First-principles data

porous OSG low-k dielectric (SiCOH) with Si:CH3 = 3:2 (represented by Si27C18O45H54), reaction Si-O + HBr → Si-Br + H-O of one molecule with one Si-O bond, in the product state after cleavage of one typical Si–O bond (length 1.61 Å, Si–O–Si angle 143°, Si center bound to 4 O, departing O to 2 Si) by r2SCAN+rVV10 (remark: the glass is a bond-switching model) => Bader atomic charge Q of the attacked silicon centre 3.15 e, leaving O Bader charge -1.45 e, Bader charge q of the Br from the incoming molecule -0.71 e, partial charge (Bader) on the transferred H 0.63 e
a-SiCN:H (39 at.% H, Si36N22C28H54), reaction Si-CH3 + H2S → Si-SH + CH4 of one molecule with one Si-CH3 bond, at one 1.88 Å bond picked for a low transition state, with the attacked Si bonded to 1 N and 3 C, and the leaving C to 3 H and 1 Si at angles of 106°, 112° and 116° to the bond, before the molecule comes by r2SCAN+rVV10 (remark: the glass is a bond-switching model) => Bader atomic charge Q of the attacked silicon centre 2.85 e, leaving C Bader charge -0.73 e